DFT-r2SCAN gives the (01-14) face of trigonal HfSeS (P-3m1) a surface energy of 0.43 J/m².

r²SCAN+rVV10 predicts that K2NiF4-type calcium orthogermanate has an incompressibility of 160 GPa.

r²SCAN+rVV10 predicts that tetragonal SrSnAs2 (I4/mcm) has a shear modulus of elasticity of 31 GPa and an elastic modulus (E) of 77 GPa.

DFT-r2SCAN gives monoclinic Bi2Sb4O13 (C2/c) a formation energy of -1.44 eV/atom.

DFT-PBEsol predicts that monoclinic K2Na7Ti3AlAs8 (C2) has an average volume per atom of 25.7 A^3/atom.

DFT-r2SCAN gives hexagonal CoTcN2 (P-6m2) (remark: the magnetic order is undecided) a magnetization M of 0.00 Bohr magnetons per atom.

DFT-r2SCAN gives cubic Ca6Mg23 (Fm-3m) a D_calc of 1.72 g cm⁻³, an E_compound − E_competing phases of 6 meV atom⁻¹, a cohesive energy per atom of 1.86 eV/atom and a DOS(EF) of 0.56 per eV per atom.

DFT-r2SCAN predicts that rhombohedral Ca2Au14In5 (R3) has a magnetization M of 0.00 Bohr magnetons per atom.